Calculated properties

Formula	Symmetry	System	measured	Functional	Remark	Result
bare Cu(111)	-	C atom (bonded to 3 H and Al; one of 2 alike) of intact adsorbed AlMe3, coverage 1.14 per nm²	-	r²SCAN+rVV10	-	minimum C–H bond length 1.09 Å; maximum C–H bond length 1.10 Å; bond distance R(C–Al) 1.98 Å; vertical offset Δz from the highest non-H atom of the pre-adsorption surface 3.0 Å
interstitial oxygen impurity at the 61.9° asymmetrical (1 -5 5)/(-7 -1 1) boundary (Σ = 17) in CoSi2 (fluorite structure)	-	site ranked 26 of 77 from the most stable by a learned potential, 0.99 solute atoms per nm²	-	PBEsol + Landauer transport	the same calculation in r2SCAN missed its lab check on pure metals' clean boundaries; may depend on the cell's size; may not be converged	added area-specific resistance vs. the undoped boundary 0.050 fΩ m²; areal resistance 2.91 fΩ m²; mean electron reflectivity seen from the (1 -5 5) grain 70.2 %; mean electron reflectivity seen from the (-7 -1 1) grain 70.0 %; Landauer conductance per unit area 0.2405 ×10¹⁵ S/m²
reaction Al(CH3CH(CH2)CH3)2(CH3)* → Al(CH3CH(CH2)CH3)(CH3)* + CH3CH(CH2)CH3* on Al-terminated Al3Ti(110)	-	-	-	optB88-vdW//rev-vdW-DF2	the same calculation in rev-vdW-DF2 missed its lab check	Ea from the adsorbed reactant 0.29 eV; apparent activation barrier, referenced to the gas-phase reactant -0.81 eV
magnesium	P63/mmc	(10-11) coherent twin boundary	-	PBEsol on r²SCAN geometries	not checked against measurements	planar fault energy 88.0 mJ/m²
monoclinic zirconia	-	defect pair of hydrogen at an interstitial site and a silicon dopant on a zirconium site, charge -1, atom: Si with 1 H at 1.40 Å and 3 O at 1.63 to 1.66 Å, part of the defect	-	HSE06 ΔSCF on r²SCAN geometries	such values missed their lab check; the frozen core may make Si's shifts 10 to 20% too large	Si 2p core-level binding energy shift relative to substitutional Si on the Zr site in charge state 0 -1.63 eV
amorphous oxide of In and Ga in the atomic ratio 2:1	-	O atom (of a hydroxyl; neighbours Ga at 1.95 Å (which has 5 O), Ga at 2.03 Å (6 O), In at 2.32 Å (5 O); H at 0.994 Å; 0.99 Å from the defect) at interstitial H (charge +1; as a hydroxyl; nearest metals Ga at 2.5 Å, Ga at 2.6 Å, Ga at 2.6 Å, In at 2.8 Å and In at 2.9 Å)	-	r2SCAN	not checked against measurements; a learned potential made the glass; without the cell's charged background, about 0.2 eV higher per unit of positive charge; with the core hole its sign may differ	O 1s binding energy shift in the initial-state approximation, relative to the O mean in the pristine film 1.36 eV; O 1s binding energy shift in the initial-state approximation, relative to the same atom without the defect 1.19 eV
aluminum- and fluorine-doped TiO2 of the α-PbO2 type (1 Al in place of titanium and 1 F in place of oxygen in 8 formula units)	-	lowest arrangement found, stress-free, space group P1	-	r²SCAN+rVV10	not checked against measurements; the α-PbO2-type cell's phonons weren't tested	smallest unit cell dimension 4.514 Å; intermediate lattice parameter 4.873 Å; largest lattice constant 5.475 Å; cell volume per formula unit 30.10 Å³; greatest distance of any atom from its ideal site 0.14 Å
silicon-I	-	defect pair of substitutional tin and substitutional nitrogen, charge 0, spin 1/2, about C3v symmetry, nucleus: Si with 3 Si at 2.33 to 2.34 Å and 1 Sn at 2.54 Å, 2.54 Å from the atom with the most spin, mean of 3 alike	-	HSE06	-	local spin population from Voronoi analysis 0.042 electrons; atomic p spin population ρp (PAW sphere) 0.007 electrons; d contribution to the site's PAW-sphere spin magnetisation 0.003 electrons
gaseous Ni(NMe2)2	-	name: bis(dimethylamido)nickel	-	B2GP-PLYP-D3(BJ)//ωB97X-D3(BJ)	the singlet is spin-contaminated, so the true gap may differ much; a ground state's spin is unsure	E(singlet) − E(triplet) 0.26 eV
F interstitial defect in amorphous InGaZnO4, cooling rate = 270 K/ps	-	mean over sites, Fermi level at the conduction band minimum, against ½F2	-	DD-PBE0	a learned potential made the glass; not checked against measurements	energy required to form the defect in charge state -1 -3.74 eV
monoclinic (P21/c) ZrO2 with La on 12.5% of the cation sites, Ti on 6.25% of the cation sites and compensating vacancies on 3.12% of the O sites	-	stress-free, one quasi-random Zr26La4Ti2O62 cell	-	r2SCAN	not checked against measurements	mean high-frequency relative permittivity 4.85
titanium aluminide	P4/mmm	(111) superlattice intrinsic stacking fault, with a shift of 1/6[11-2]	-	r2SCAN	this method missed its lab check; a lower, probably false magnetic state was set aside	planar fault energy 197 mJ/m²
reaction [NbO(H3SiO4)(OH)2(H2O)2](aq) ⇌ [NbO(H3SiO4)(OH)3(H2O)]⁻(aq) + H⁺(aq)	-	ligand, in any protonation state: silicate	-	ωB97M-V/SMD//B3LYP-D4 with no outer waters and a literature proton hydration energy	this method missed its lab check; the method's mean absolute error on like measurements is 4.1 log units	pKa value at 25 °C 4.6; standard Gibbs free energy change for the reaction at 25 °C 26.4 kJ/mol
D022 TaGa3	-	-	a = 3.796, c = 8.704 Å (D022)	RPBE	-	lattice parameter along the a axis 3.862 Å; c-axis length 8.819 Å
bare W(110) surface	-	bis(tert-butylimido)bis(dimethylamido)molybdenum adsorbed on a full inhibitor layer of butylphosphonic acid (bound by BuPO3H2 → PC4H10O3* + ½ H2; 5.4 per nm²), 1.48 nm² cell	-	optB88-vdW//r²SCAN+rVV10	not checked against measurements; the reference layer relaxed to a lower form	E_ads of the molecule (negative = bound) -0.98 eV
SiOCH model surface of methylated a-SiO2 (2.8 Si-CH3/nm², 1.4 OH/nm²)	-	aniline adsorbed, 1.45 nm² cell, gas at 10 Pa	-	transition-state theory on ωB97M-V//r²SCAN+rVV10	not checked against measurements; one patch of a glass that a learned potential made; the slab may have a lower form	lg θeq for molecular adsorption at 250 °C, with no reactions considered -4.8